First-principles data

DFT (PBEsol) run on GaAs (I-4m2), neutral As_{i} defect, (001) biaxial strain ε = -3%, 32-atom cell, As-rich limit finished: formation energy = 3.7 eV
DFT (PBE) run on NbYO4 (P2/c) finished: mean electron effective mass = 1.87 electron masses
DFT-LDA run on Nb2Ti2CN3 (I4/mmm), B_{N} defect (next to 2 Nb and 4 Ti), on 1 of 12 sublattice sites finished: lattice constant a = 4.312 Å, lattice constant c = 8.618 Å, mean distance from the doped site to its 6 nearest neighbours = 2.168 Å, change in volume per atom = 0.875 %
HSE06 hybrid DFT run on In2PAs (R3m), (11-20) slab, thickness t = 4.3 Å finished: ionization potential = 5.7 eV
DFT (PBE) run on Zn3Mg4O7 (C2/m), Cl_{O} defect (site 4 of 4), on 1 of 21 sublattice sites finished: lattice constant a = 9.864 Å, lattice constant b = 4.314 Å, lattice constant c = 6.872 Å, mean distance from the doped site to its 6 nearest neighbours = 2.429 Å, change in volume per atom = 5.169 %
revTPSS run on SnPb2GeCl8 (Pm) (remark: doubtful: it includes the strain energy of another functional's geometry) finished: formation energy = -1.0 eV per atom
SevenNet-0 (machine-learned potential) run on Zn3Ga2GeO8 (Cm) finished: volume = 11 Å³ per atom
HSE06@PBE run on CdI2-type MgBr2 (P-3m1) finished: calculated band gap = 5.6 eV [observed: band gap 8.2 eV]
HSE03 run on CuPt-ordered GaInAs2, (11-20) slab, thickness t = 10.4 Å finished: ionization potential = 5.2 eV
MACE-MPA-0 (machine-learned potential) run on Li4SrN2 (I41/amd) finished: elastic constant C44 = 15.17 GPa, Poisson's ratio (Hill average) = 0.284, longitudinal speed of sound in a polycrystal = 5.858 km/s, transverse speed of sound in a polycrystal = 3.219 km/s, elastic Debye temperature = 444.1 K
DFT (PBE) run on Al3Co (P4/mmm), (110) slab, thickness t = 3.9 Å finished: surface energy = 1.6 J/m²
DFT-LDA run on In4As3P (P-43m), Ge_{P} defect, on 1 of 4 sublattice sites (remark: doubtful: it includes the strain energy of another functional's geometry) finished: substitution energy = 1.1 eV